Compound	Space group	System	Functional	Remark	Result
tetragonal Zn5TeSe4(1110)	I-4m2	outermost layer Zn5TeSe4, subsurface Zn5TeSe4	r2SCAN	-	calculated gap at face 1.58 eV
monoclinic Ca6Sb2AsP	P2_1/c	carbon incorporated on the antimony sublattice (CSb)	r2SCAN+rVV10 with HSE06 band edges	further charges may be stable	transition level above valence band (+3/+2) 0.14 eV; transition level below conduction band (+3/+2) 1.55 eV; transition level above valence band (+2/0) 0.53 eV; transition level below conduction band (+2/0) 1.17 eV; transition level above valence band (0/-1) 0.93 eV; transition level below conduction band (0/-1) 0.76 eV
NiPtF6	R-3	(0001) surface, ending in half a plane of Ni over 3 F, from the bulk band edges	r2SCAN+U	-	electron affinity 7.23 eV
diamond cubic Si	Fd-3m	As on Si's site next to P on Si's site	HSE06	-	binding energy (positive if they attract) (As_Si(+1) + P_Si(+1) → As_Si–P_Si(+2)) -0.80 eV; binding energy (positive if they attract) (As_Si(+1) + P_Si(+1) + e⁻ → As_Si–P_Si(+1)) -0.14 eV; binding energy (positive if they attract) (As_Si(+1) + P_Si(+1) + 2 e⁻ → As_Si–P_Si(0)) 0.28 eV
hexagonal Hf5Si3N(11-22)	P6_3/mcm	outermost layer Si, subsurface 2 Hf	r2SCAN	-	tensile surface stress averaged over directions 1.7 N/m
monoclinic SrMn(SeO3)2(001)	P2_1/c	outermost layer MnSeO, subsurface a half layer of O, a half layer of O and O	r2SCAN+U	-	surface energy 0.41 J/m²
zinc blende ZnSe	F-43m	pair made of a hydrogen interstitial defect and chlorine incorporated on the selenium sublattice (H_i–Cl_Se)	HSE06	Cl_Se–H_i(+2) is lower with its parts further apart	binding energy (positive if they attract) (Fermi level at the valence band's top) -0.45 eV
YAl3N4	Cm	Mn on Y's site	r2SCAN with HSE06 band edges	Its formation energy is below zero at every Fermi level, so either the crystal takes up this defect in bulk, or a competing phase that would limit it isn't listed	unpaired electrons (charge +2) 2; unpaired electrons (charge +1) 3; unpaired electrons (charge 0) 4; unpaired electrons (charge -1) 5